## hexagonal yttrium(III) phosphate
r2SCAN meta-GGA results
mean Bader basin volume (Y): 12.6 Å³
mean Bader basin volume (P): 2.7 Å³
mean Bader basin volume (O): 15.8 Å³

## InHfS2 (R-3m)
r2SCAN meta-GGA results
mean Bader basin volume (In): 33.1 Å³
mean Bader basin volume (Hf): 12.2 Å³
mean Bader basin volume (S): 26.5 Å³

## orthorhombic Al5Pd6Zr (Cmmm)
r2SCAN meta-GGA results
mean Bader basin volume (Zr): 12.6 Å³
mean Bader basin volume (Pd): 21.6 Å³
mean Bader basin volume (Al): 7.7 Å³

## orthorhombic Ni3Sb2 (Ibam)
r2SCAN meta-GGA results
mean Bader basin volume (Ni): 12.7 Å³
mean Bader basin volume (Sb): 20.3 Å³

## monoclinic N2H8CrO4 (C2/m)
r2SCAN+rVV10 results
mean Bader basin volume (N): 15.7 Å³
mean Bader basin volume (H): 2.4 Å³
mean Bader basin volume (Cr): 7.3 Å³
mean Bader basin volume (O): 17.1 Å³

## monoclinic Pu2BaRb3O9 (Cm)
r2SCAN+U results
mean Bader basin volume (Rb): 24.6 Å³
mean Bader basin volume (Ba): 23.4 Å³
mean Bader basin volume (Pu): 13.8 Å³
mean Bader basin volume (O): 15.7 Å³

## cubic Rh6La3Sb2 (Im-3m)
r2SCAN meta-GGA results
mean Bader basin volume (La): 22.8 Å³
mean Bader basin volume (Rh): 17.5 Å³
mean Bader basin volume (Sb): 24.0 Å³

## tetragonal ZnCo3Cr2 (P4/mmm)
r2SCAN meta-GGA results
mean Bader basin volume (Cr): 9.9 Å³
mean Bader basin volume (Co): 12.2 Å³
mean Bader basin volume (Zn): 11.8 Å³

## hexagonal Ni3Mo2Ge (P63/mmc)
r2SCAN meta-GGA results
mean Bader basin volume (Mo): 14.4 Å³
mean Bader basin volume (Ni): 11.0 Å³
mean Bader basin volume (Ge): 12.8 Å³

## tetragonal ZnNi2Y5 (I4/mcm)
r2SCAN meta-GGA results
mean Bader basin volume (Y): 19.7 Å³
mean Bader basin volume (Ni): 27.4 Å³
mean Bader basin volume (Zn): 35.8 Å³

## NdCu4Au (F-43m)
r2SCAN meta-GGA results
mean Bader basin volume (Nd): 17.2 Å³
mean Bader basin volume (Cu): 13.2 Å³
mean Bader basin volume (Au): 21.9 Å³

## orthorhombic PtCoLa2Ge4 (Amm2)
r2SCAN meta-GGA results
mean Bader basin volume (La): 21.8 Å³
mean Bader basin volume (Co): 14.6 Å³
mean Bader basin volume (Pt): 23.0 Å³
mean Bader basin volume (Ge): 20.2 Å³